First-principles data

Crystal  Symmetry  Functional  Ionization energy I from DFT-HSE06 [eV]  Electron affinity χ of the lowest-energy surface calculated with HSE06 [eV]
Na$_{2}$Te$_{3}$Zr(10-1) surface  C2/m  HSE06, as a correction to r²SCAN+rVV10  5.04  3.76